Calculated properties

When the (100) surface plane of Ti2ZrHfAs2 (space group I4mm) (thickness t = 7.5 Å) is calculated with r²SCAN, the mean nearest-neighbour (NN) spacing is 2.697 angstrom, the film thickness measured between the outermost atomic centers is 5.912 angstrom and the minimum nearest-neighbour distance is 2.656 angstrom.